Crystal & Space group & Method & Remark & Enthalpy of formation [eV per atom] & measured \\
\hline
trigonal Al$_2$LaMgPt$_2$ & P$\bar{3}$m1 & HSE06 & - & -1.07 & - \\
CdAu2Zn & P4/mmm & r2SCAN & - & -0.17 & - \\
orthorhombic ordered In$_{0.5}$Ga$_{0.5}$Sb & C222 & PBEsol & - & 0.00 & - \\
tetragonal Ge$_3$LaRu & I4mm & r2SCAN+rVV10 & - & -0.68 & - \\
rhombohedral potassium azide (KN$_3$) & R$\bar{3}$m & PET-OMat-S+D3(BJ) (machine-learned potential) & - & -0.32 & KN3 (I4/mcm): formation enthalpy -1.4 kJ/mol (298 K) \\
orthorhombic Ir$_2$Mo$_2$RhRu$_3$ & Amm2 & r2SCAN+SOC & - & -0.25 & - \\
In4P3Sb & Pmm2 & LDA & doubtful: it includes the strain energy of another functional's geometry & -0.15 & - \\
orthorhombic RhYZn & Cmcm & PET-OMAD-S (machine-learned potential) & - & -0.70 & - \\
monoclinic Cs$_2$S$_4$SrZn$_2$ & C2/m & r2SCAN & - & -1.49 & - \\
monoclinic ordered In$_{0.5}$Ga$_{0.5}$Sb$_{0.5}$As$_{0.5}$ & Pm & r2SCAN & - & -0.28 & - \\
orthorhombic AsGa$_4$NP$_2$ & Amm2 & PET-OMAD-S (machine-learned potential) & - & -0.25 & - \\
rhombohedral CsS$_2$Sc & R$\bar{3}$m & PET-OMat-S (machine-learned potential) & - & -1.69 & - \\
V5MoSi2 & P-4m2 & r2SCAN & - & -0.51 & - \\
tetragonal CdTaTi & P4/nmm & HSE06 & doubtful: it includes the strain energy of another functional's geometry & -0.03 & - \\
monoclinic C$_3$Ge$_2$Si$_2$Sn$_3$ & Cm & LDA & - & 0.51 & - \\
TaRhNiCu & I-4m2 & r2SCAN & - & -0.36 & - \\
orthorhombic ordered CGe$_{0.5}$Si$_{3.5}$ & Imm2 & LDA & doubtful: it includes the strain energy of another functional's geometry & 0.29 & - \\
chalcopyrite CaGeN$_2$ & - & WC & - & -0.95 & - \\
PbSnSSe & R3m & PBEsol & - & -0.50 & - \\
tetragonal CaGe$_2$IrRu & I$\bar{4}$m2 & PBEsol & - & -0.61 & - \\
Cd2Mg5Te7 & R3m & MACE-MPA-0 (machine-learned potential) & - & -0.78 & - \\
rhombohedral C$_2$MgNa$_2$O$_6$ & R$\bar{3}$m & TPSS & doubtful: it includes the strain energy of another functional's geometry & -1.87 & - \\
SrSiF6 & R-3 & mBEEF & - & -3.74 & - \\
monoclinic FrRbSSe$_3$ & Cm & r2SCAN & doubtful: it relaxed to a cell whose proportions differ from the given one's by over 8% & -0.70 & - \\
rhombohedral HfMgO$_6$ScY & R3 & PBEsol & - & -3.39 & - \\
cubic CuLiMgSn & F$\bar{4}$3m & OFR2 & - & -0.22 & - \\
Co4Ni5PtCu2 & I4/mmm & HSE06 & - & -0.13 & - \\
trigonal Se$_2$Te$_2$VW & P3m1 & LDA & doubtful: it includes the strain energy of another functional's geometry & -0.39 & - \\
rhombohedral GaInO$_3$ & R32 & vdW-DF & doubtful: it includes the strain energy of another functional's geometry & -1.74 & - \\
tetragonal ordered Mg$_{0.5}$Zn$_{0.5}$BeSe$_2$ & I$\bar{4}$ & PET-MAD-S 1.6+D3(BJ) (machine-learned potential) & - & -1.02 & - \\
Sn3Ge5 & Amm2 & r2SCAN & - & 0.07 & - \\
monoclinic ordered PtS$_{1.25}$Se$_{0.75}$ & Pm & HSE06+D3(BJ) & doubtful: it relaxed to a cell whose proportions differ from the given one's by over 8% & -0.50 & - \\